Simulation summary

Within optB88-vdW//rev-vdW-DF2, the loss of one F atom from adsorbed SiFCH3 to the W(110) surface, leaving SiCH3* and F* (remark: the same calculation in rev-vdW-DF2 missed its lab check) is found to have an activation barrier from the adsorbed reactant of 0.07 eV.
NiSi growth by thermal ALD (Ni(C3H5)(C5H5) → SiH$_2$I$_2$) on NiSi(111) with mixed Ni/Si termination (doses: 10 Pa for 2 s then 100 Pa for 10 s, with 5 s purges) was studied in a mean-field microkinetic model on optB88-vdW//rev-vdW-DF2 (worse than guessing on published processes) (remark: this model missed its lab check; the model has no sink for the precursor's carbon, so any that stays limits growth; no growth of NiSi, with solid C favoured; that may be false, as this functional puts deposition too far uphill; not yet steady), where its net Ni growth per cycle (200 °C) equals 0.019 atoms/nm², its net Si growth per cycle (200 °C) equals 0.037 atoms/nm², its net Ni growth per cycle (300 °C) equals 0.026 atoms/nm², its net Si growth per cycle (300 °C) equals 0.053 atoms/nm², its net Ni growth per cycle (400 °C) equals 0.039 atoms/nm² and its net Si growth per cycle (400 °C) equals 0.078 atoms/nm².
Li$_2$MgIn (space group #225) was studied in LAK (remark: not checked against measurements), where its Fermi surface area summed over both spins equals 26.3 Å⁻², its mean Fermi velocity equals 11.2 ×10⁵ m/s and its density of states at the Fermi level equals 0.277 states/(eV atom).
A boron atom occupying an aluminum lattice site neighboring a hydrogen interstitial in wurtzite AlN (defect charge of +1) was studied in DFT (r2SCAN) (remark: such values missed their lab check), where its initial-state N 1s binding-energy shift from the perfect crystal (one atom 1.8 Å from the defect's centre, the lower in value of 2 sorts there) equals 1.38 eV, its initial-state N 1s binding-energy shift from the perfect crystal (mean over 2 atoms 1.8 Å from the defect's centre, the higher in value of 2 sorts there) equals 1.47 eV, its initial-state N 1s binding-energy shift from the perfect crystal (one atom 1.9 Å from the defect's centre) equals 0.95 eV and its initial-state N 1s binding-energy shift from the perfect crystal (one atom 3.0 Å from the defect's centre) equals 0.43 eV.
Within DFT (r2SCAN), the Mn-H pair (Mn on Al's site and interstitial H) in Al (space group #225) (3.35 Å pair in a 108-site cell, 2 host atoms common to both first shells, H–Al coordination number 4) is found to have a shortest H-Al distance of 1.83 Å.
gaseous AlCl2(OMe)⁺ (doublet, cation of: dichloro(methoxo)aluminium) was studied in ωB97X-D3(BJ), where its Hirshfeld charge on the Al atom equals 0.72 e, its Hirshfeld charge on each Cl atom equals -0.07 e, its Hirshfeld charge on the methoxo ligand equals 0.43 e, its Hirshfeld spin population on the Al atom equals 0.01, its Hirshfeld spin population on each Cl atom equals 0.02 and its Hirshfeld spin population on the methoxo ligand equals 0.94.
SiH3(NSi2H6) adsorbed on OH-terminated amorphous SiO$_2$ (4.1 OH nm⁻²) (A = 1.45 nm² per cell) was studied in optB88-vdW//r2SCAN+rVV10 (remark: not checked against measurements; one patch of a glass that a learned potential made; the slab has a lower form), where its molecular adsorption energy (negative if bound) equals -0.95 eV.
the SiBr$_2$I(a) → SiBrI(a) + Br(a) step on the C49-TiSi$_2$(021) slab terminated by Si (bulk cell with a < c < b) was studied in harmonic transition-state theory on rev-vdW-DF2 (remark: this method missed its lab check on barriers; the surface itself rearranges; the barrier may be far too high, as the path may not begin at the reactant's lowest pose), where its log10 of the backward rate constant in s⁻¹ (300 °C, per site at unit coverages) equals 1.8.